Formula & Case & Theory & Remark & Net Ir growth per cycle (400 °C) [atoms/nm²] \\
\hline
AB-type thermal ALD process for Ir on Ir(111) (A = Ir(C2H4)2Cp, B = HCOOH) & doses: 10 Pa for 2 s then 100 Pa for 10 s, with 5 s purges & a mean-field microkinetic model on rev-vdW-DF2 (worse than guessing on published processes) & this model missed its lab check; the model has no sink for the precursor's carbon, so any that stays limits growth; self-limited growth, with solid C favoured & 1.0 \\